| crystal | system | functional | remark | result |
|---|---|---|---|---|
| zircon-type ZrSiO4 | H_i–H_i center, charge -1, spin 1/2, about C1 symmetry, nucleus: O with 1 Si at 1.61 Å and 2 Zr at 2.18 to 2.27 Å, 2.27 Å from the atom with the most spin | HSE06 hybrid DFT | this charge is never the stable one | PAW-sphere p spin population of the atom 0.002 electrons |
| initially bare Au(100), after adsorbing 11.9 Cl per nm² | 1.34 nm² cell | r²SCAN+rVV10 | a rebuilt layer, which a real surface needn't reach | mean Bader charge of added Cl bonded to 1 Au -0.36 e; average Cl-Au distance for added Cl with 1 bonded Au neighbors 2.289 Å |
| amorphous In2O3 | In atom (bonded to 6 O; 3.00 Å from the defect) at interstitial H (charge -1; as a hydroxyl; nearest metals In at 2.5 Å, In at 2.6 Å, In at 2.7 Å, In at 2.9 Å and In at 3.0 Å) | r2SCAN meta-GGA | such values missed their lab check, which had only other elements; a learned potential made the glass; it may ionize in a larger cell; metals trap two of the electrons, and in HSE06 such forms are almost never as stable as charge +1 | quadrupole coupling constant C_Q of ¹¹⁵In 193 MHz; asymmetry parameter of the nuclear quadrupole interaction 0.74 |
| α-alumina | Ga_Al–Cu_i center, charge +2, spin 1/2, about C1 symmetry, nucleus: O with 1 Cu at 1.90 Å, 3 Al at 1.90 to 2.09 Å and 1 Ga at 2.17 Å, 1.9 Å from the atom with the most spin | HSE06 hybrid DFT | - | ¹⁷O hyperfine coupling (A_xx + A_yy + A_zz)/3 -38.4 MHz; A_dip(¹⁷O) (A∥ = A_iso + 2A_dip) -17.2 MHz; C_Q(¹⁷O) 2.61 MHz; nuclear quadrupole coupling asymmetry η 0.79; local spin population from Voronoi analysis 0.091 electrons; s-orbital spin population in the atom's PAW sphere 0.005 electrons |